1. MnRu₃Ti₄ (space group P4/mmm), (0 0 1)-oriented surface: DFT-r2SCAN surface energy 2.02 J/m²
2. A-site-ordered perovskite Cu₃LaO₁₂Ru₄, (3 1 0)-oriented surface: DFT-r2SCAN surface energy 1.51 J/m²
3. Cu₉Si₄Sr (space group I4/mcm), (0 0 1)-oriented surface: DFT-r2SCAN surface energy 1.36 J/m²
4. Hf₃NZn₃ (space group Fd3̄m), (1 1 0)-oriented surface: r2SCAN+rVV10 surface energy 2.34 J/m²